Calculated properties

In$_{2}$SSe (R3m, rhombohedral), sheared by +2.25% between the [1$\bar{1}$00] and [0001] axes / SevenNet-l3i5+D3(BJ) (machine-learned potential) / lowest optical phonon at the zone centre (negative if imaginary) 33.76 cm⁻¹
SeTe$_{3}$W$_{2}$, two-dimensional (2D) nanosheet, in-plane uniaxial ε = +0.75%, ⊥ shortest lattice translation / Stillinger-Weber (force field) / lowest optical phonon at the zone centre (negative if imaginary) 91.18 cm⁻¹
MoO$_{6}$SnSr (P312, trigonal) / SevenNet-0 (machine-learned potential) / lowest optical phonon at the zone centre (negative if imaginary) 68.74 cm⁻¹
La2ScAlO6 (R-3), -1.6% biaxial strain in the (0001) plane / DFT (PBEsol) / lowest optical phonon at the zone centre (negative if imaginary) -69.22 cm⁻¹ / mean electronic relative permittivity 4.996 / long-wavelength refractive index (mean over directions) 2.235 / birefringence (extraordinary less ordinary index) -0.057
Cd$_{2}$In$_{2}$O$_{5}$ (P6$_{3}$/mmc, hexagonal) / MACE-MPA-0 (machine-learned potential) / lowest optical phonon at the zone centre (negative if imaginary) 20.72 cm⁻¹
AlBa$_{2}$O$_{6}$Ta (Fm$\bar{3}$m, cubic) / DFT-LDA / lowest optical phonon at the zone centre (negative if imaginary) 143.4 cm⁻¹
Si3C5 (P-43m) / DFT (PBE) / lowest optical phonon at the zone centre (negative if imaginary) 378.2 cm⁻¹
LaLiO$_{6}$Ti$_{2}$ (P4/mmm, tetragonal) / SevenNet-l3i5 (machine-learned potential) / lowest optical phonon at the zone centre (negative if imaginary) -207.9 cm⁻¹
InS (C2/m, monoclinic) / optB88-vdW / lowest optical phonon at the zone centre (negative if imaginary) 60.80 cm⁻¹
GeSi$_{11}$ (C2, monoclinic) / DFT-LDA / lowest optical phonon at the zone centre (negative if imaginary) 117.7 cm⁻¹
GeO$_{2}$Sn (P4/nmm, tetragonal), +3% strain along the [110] axis, no transverse cell relaxation / rev-vdW-DF2 / lowest optical phonon at the zone centre (negative if imaginary) -102.2 cm⁻¹
Al$_{2}$N$_{3}$Y (P$\bar{3}$m1, trigonal) / DFT (PBE) / lowest optical phonon at the zone centre (negative if imaginary) 132.7 cm⁻¹